* indium phosphide [F-43m], In-site Ge at the (111) ISF, charge +1, relative to its site in the bulk on the polar fault's lower-energy side: r²SCAN (VASP) (remark: not checked against measurements; uncertain by about 0.005 eV from the potential step across the fault) site energy (0.4 Å from the fault's middle towards the cation face, in hexagonal stacking) 0.033 eV, site energy (3.0 Å from the fault's middle towards the anion face, in hexagonal stacking) 0.054 eV, site energy (3.9 Å from the fault's middle towards the cation face, in cubic stacking) -0.001 eV, site energy (10.7 Å from the fault's middle towards the cation face, in cubic stacking) 0.000 eV
* gaseous TaF: r²SCAN-D4//PBE0-D3(BJ) (remark: spin-orbit coupling is treated only roughly; the program warned about an electronic state) energy of the quintet relative to the triplet 7.7 kJ/mol, energy of the broken-symmetry singlet relative to the triplet -0.8 kJ/mol
* Cd2Lu [P6/mmm]: r²SCAN (remark: not checked against measurements; the lattice has imaginary phonons at 295 K in one or more functionals) ballistic conductance per area (across the (0001) plane) 0.827 ×10¹⁵ S/m², ballistic conductance per area (across the (10-10) plane) 0.586 ×10¹⁵ S/m², ballistic conductance per area (across the (11-20) plane) 0.604 ×10¹⁵ S/m², ballistic conductance per area (across the (10-11) plane) 0.798 ×10¹⁵ S/m², ballistic conductance per area (mean over all planes) 0.710 ×10¹⁵ S/m²
* non-defect Si–Si bond near the interface of Si(001) covered by Si4O5N2, 0.1 Å into the amorphous Si4O5N2 from interface 2, total charge 0, reaction: among the atoms of Si-Si + H2O, a step that breaks Si-Si and O-H and forms Si-H, Si-O and Si-H: HISS (remark: one path at one site in one model; a more direct path may be much lower; not checked against measurements) forward barrier 2.40 eV, reverse barrier 0.76 eV
* N(CH3)2 adsorbed on the Si-terminated (112) surface of tetragonal MoSi2 precovered with Si at 14.5 nm⁻², 1.24 nm² cell: optB88-vdW//rev-vdW-DF2 (remark: the same calculation in rev-vdW-DF2 missed its lab check on clean surfaces; the layer is metastable) formation energy (against CH4(g), NH3(g) and H2(g)) 0.49 eV, change in adsorption energy from the clean surface (positive if weaker) -0.05 eV
* zinc blende ZnO with Sr on 25% of the cation sites, stress-free, one quasi-random Zn36Sr12O48 cell: HSE06 on r²SCAN+rVV10 geometries (remark: this method missed its lab check) calculated band gap (counting any defect levels) 2.92 eV
* bare TiN(100) versus amorphous Al2O3 with 7.2 OH per nm², initial uptake of bis(ethylbenzene)molybdenum after the inhibitor butanal (100 Pa; a full layer wherever it stays), precursor at 10 Pa: transition-state theory on r²SCAN+rVV10 (no better than guessing on published processes) (remark: this method missed its lab check on sticking probabilities; first steps on ideal surfaces, not a film's selectivity; one patch of a glass that a learned potential made; the limits are for a further step that takes 1 s or no time; the slab has a lower form; this approach missed its lab check on selectivity; uptake on Al2O3 is rough; uptake on TiN(100) is rough) lower limit of log10 of the uptake rate on TiN(100) over that on Al2O3 (250 °C) -35.6, lower limit of log10 of the uptake rate on TiN(100) over that on Al2O3 (350 °C) -29.8, upper limit of log10 of the uptake rate on TiN(100) over that on Al2O3 (250 °C) -32.9, upper limit of log10 of the uptake rate on TiN(100) over that on Al2O3 (350 °C) -25.3
* amorphous In-Zn oxide (In:Zn = 1:3), Zn atom (bonded to 4 O at 1.91 to 2.03 Å), defect-free, quenched sample 3: HSE06 on r²SCAN geometries (remark: such values missed their lab check; a learned potential made the glass) quadrupole coupling C_Q of ⁶⁷Zn 15.8 MHz
* hydroxylated monoclinic HfO2(-111), with 2.3 terminal OH and 2.3 bridging OH per nm², C atom (bonded to 2 H, C and Si) of intact adsorbed (3-aminopropyl)triethoxysilane, coverage 0.76 per nm²: r²SCAN on r²SCAN+rVV10 geometries (remark: partly dissociated, with a bond stretched by over 18%; a bond of the surface opens) Bader charge of C (ground state) -0.54 e, Bader charge of C (with the core hole, counting its charge) -1.29 e, adsorbate's gain of Bader electrons with the core hole (which overstates the charge transfer) 0.14
* c-silicon, Zn–C defect pair (Zn_{Si}–C_{i}), charge -1, spin 1/2, about C2v symmetry, nucleus: Si with 4 Si at 2.37 to 2.46 Å, 3.84 Å from the atom with the most spin, mean of 2 alike: r²SCAN on HSE06 geometries (remark: a lower, rearranged state exists) net spin on the atom (in its Voronoi cell) 0.003 electrons
* amorphous In-Ga-Zn-O (In:Ga:Zn = 3:1:1), O atom (neighbours In at 2.03 Å (which has 6 O), In at 2.06 Å (6 O), In at 2.09 Å (6 O)), defect-free, quenched sample 2, 1 eV broadening, energy scale calibrated to ZnO's measured peak: LAK with a full core hole on r²SCAN geometries (remark: such values missed their lab check; a learned potential made the glass) onset of the O K-edge absorption (where the cross-section reaches 0.25 Mb) 531.61 eV, centroid of the O K-edge absorption (over 528 to 548 eV) 538.36 eV, peak energy of the O K-edge absorption (1st of 2 peaks) 533.6 eV, peak energy of the O K-edge absorption (2nd of 2 peaks) 538.2 eV
* [Co(C2H8N2)(H2O)4]3+ cation in aqueous media, octahedral, singlet, ligand bound by 2 amine N; ligand, in any protonation state: ethylenediamine: ωB97M-V/SMD//B3LYP-D4 with no outer waters Wiberg bond order from Co to the ligand's amine N 0.52, lowest Wiberg bond order from Co to water 0.27, highest Wiberg bond order from Co to water 0.34
* one Au atom on substrate-free monolayer 1H-MoS2 with an isolated O_S point defect in the top S sublayer, where it lands from above, in a periodic sheet of 81 atoms: r²SCAN+rVV10 highest filled level relative to the vacuum (on the atom's side) -5.32 eV, lowest empty level relative to the vacuum (on the atom's side) -4.75 eV
* amorphous In-Ga-Zn-O (In:Ga:Zn = 2:1:1), In atom (bonded to 5 O at 2.09 to 2.28 Å), defect-free, quenched sample 4: HSE06 on r²SCAN geometries (remark: such values missed their lab check, which had only other elements; a learned potential made the glass) quadrupole coupling C_Q of ¹¹⁵In 220 MHz
* SiH3(NiPr2) on bare beta-Ga2O3(010), coverage 0.73 per nm², intact: r²SCAN+rVV10 (remark: partly dissociated, with a bond stretched by over 18%; the surface is metastable, as it has a lower form; at best metastable, as a reacted form is lower in r2SCAN+rVV10) shortest bond from adsorbate N to surface Ga 2.01 Å, shortest bond from adsorbate H to surface Ga 1.75 Å, shortest bond from adsorbate Si to surface O 1.68 Å, largest change in Si-N bond length on adsorption 0.350 Å, largest change in Si-H bond length on adsorption 0.196 Å, largest change in C-N bond length on adsorption 0.047 Å
* CH3CHCH2N(CH3)CH3_ads → CH3CHCHN(CH3)CH3_ads + H_ads on aluminum-terminated theta-phase CuAl2(001): rev-vdW-DF2 (remark: this method missed its lab check) activation barrier from the adsorbed reactant 1.36 eV